DFT (PBEsol) gives CaPbRu2O6 [I-42m] a heat of formation of -1.45 eV/atom.
DFT (PBE) predicts that Sr2TiNbO6 [P4/mmm] (+1.5% shear strain between [110] and [001]) has a density of states within about 0.2 eV of the Fermi energy of 0.194 states/eV per atom.
r2SCAN meta-GGA gives orthorhombic sodium germanate (Na2GeO3) [Cmc21] (biaxial ε∥ = +1.5%, (001) plane) a calculated lowest direct band-gap energy E_dir of 3.940 eV.
As measured, Sn (Fd-3m) has a density of 5769 kg/m³, or 5.769 g/cm³ (α, 293 K) and a = 6.491 Å (α, diamond, 298 K). r2SCAN meta-GGA predicts that alpha-tin has a ρ_calc of 5.574 g/cm³, an average distance from each atom to its closest neighbor of 2.843 Å, an a-axis length of 6.565 Å and a mean distance between the tin site and the 4 closest atoms of 2.843 Å.
As measured, WN (phase not stated) has a Young's modulus of 390 GPa (single crystal). DFT (PBE) predicts that δ-WN [P-6m2] has a density of states within about 0.2 eV of the Fermi energy of 0.522 states/eV per atom, an average Fermi velocity of 6.948 10⁵ m/s, a VRH shear modulus G of 164.4 GPa, an E_Hill of 430.5 GPa and a relative energy vs. the wurtzite polymorph of -2.34 meV/atom.
DFT-LDA predicts that hexagonal In2GaAlO6 [P-6m2] (biaxial ε∥ = +1%, (11-20) plane) has an E_strain of 2.068 meV/atom and a half-trace of the in-plane stress tensor (compression negative) of 2.992 GPa.
rigid-ion Morse (force field) gives tetragonal ordered Ti0.25Zr0.75O2 [I4/mmm] (6 GPa) a mean atomic volume of 10.6 Å^3/atom.
DFT-LDA predicts that tetragonal Ba3TaHf2O9 [P4/mmm] (remark: doubtful: it includes the strain energy of another functional's geometry) has a heat of formation of -3.57 eV/atom.